According to PBE, RuCo<sub>3</sub>Si<sub>4</sub> (R3, #146) (-2% biaxial strain parallel to (0001)) has a lattice strain Δd/d<sub>0</sub> of the (0001) planes of 1.638 %.

At the PBE level, Nd2O2Se (P-3m1) (-2% biaxial strain in the (0001) plane) shows a lattice strain Δd/d<sub>0</sub> of the (0001) planes of 1.882 %.

According to PBE, Ta<sub>3</sub>Ti<sub>2</sub>WN<sub>6</sub> (P3, #143) (+1.2% biaxial strain parallel to (0001)) has a lattice strain Δd/d<sub>0</sub> of the (0001) planes of -0.483 %.

At the PBEsol level, ordered CdS<sub>0.5</sub>Te<sub>0.5</sub> (P3m1, #156) (+3% biaxial strain parallel to (0001)) shows a lattice strain Δd/d<sub>0</sub> of the (0001) planes of -2.532 %.

At the PBE+D3(BJ) level, ordered WS<sub>1.5</sub>Se<sub>0.5</sub> (P3m1, #156) (+0.5% biaxial strain parallel to (0001)) shows a lattice strain Δd/d<sub>0</sub> of the (0001) planes of -0.165 %.

According to r2SCAN, ordered Cd<sub>0.8</sub>Zn<sub>0.2</sub>S<sub>0.6</sub>Se<sub>0.4</sub> (R3m, #160) (+0.8% biaxial strain parallel to (0001)) has a lattice strain Δd/d<sub>0</sub> of the (0001) planes of -0.655 %.

At the PBE level, ordered Mg<sub>0.125</sub>Cd<sub>0.375</sub>Zn<sub>0.5</sub>O (P3m1, #156) (+0.75% biaxial strain parallel to (0001)) shows a lattice strain Δd/d<sub>0</sub> of the (0001) planes of -0.672 %.

According to PBEsol, CoAl (R-3m, #166) (+1% biaxial strain parallel to (0001)) has a lattice strain Δd/d<sub>0</sub> of the (0001) planes of -0.540 %.

At the PBEsol level, Ru4GeSi3 (R3) (+1.5% biaxial strain in the (0001) plane) shows a lattice strain Δd/d<sub>0</sub> of the (0001) planes of -0.926 %.

At the PBE+D3(BJ) level, TiS<sub>2</sub> (P-3m1, #164) (+2.4% biaxial strain parallel to (0001)) shows a lattice strain Δd/d<sub>0</sub> of the (0001) planes of -0.948 %.

According to PBEsol, ordered CdS<sub>0.5</sub>Se<sub>0.5</sub> (R3m, #160) (+0.5% biaxial strain parallel to (0001)) has a lattice strain Δd/d<sub>0</sub> of the (0001) planes of -0.449 %.

According to PBE+D3(BJ), Se (P3<sub>1</sub>21, #152) (+3% biaxial strain parallel to (0001)) has a lattice strain Δd/d<sub>0</sub> of the (0001) planes of -1.565 %.